C13H14ClN (P21) by r2SCAN+rVV10 shifted to the HSE06 gap -> absorption threshold for vertical transitions at α = 1 μm⁻¹ 3.60 eV, computed excess of the optical onset over the energy gap 0.00 eV, absorption threshold for vertical transitions at α = 10 μm⁻¹ 3.84 eV, direct absorption coefficient at 589 nm 0.00 per μm, limiting efficiency of a 0.5-micrometre-thick solar cell based on the direct absorption spectrum 0.9 %
Tl2Hg3F8 (C2/m) by r2SCAN shifted to the HSE06 gap -> absorption threshold for vertical transitions at α = 1 μm⁻¹ 3.20 eV, computed excess of the optical onset over the energy gap 0.29 eV, absorption threshold for vertical transitions at α = 10 μm⁻¹ 3.72 eV, direct absorption coefficient at 589 nm 0.00 per μm, limiting efficiency of a 0.5-micrometre-thick solar cell based on the direct absorption spectrum 2.8 %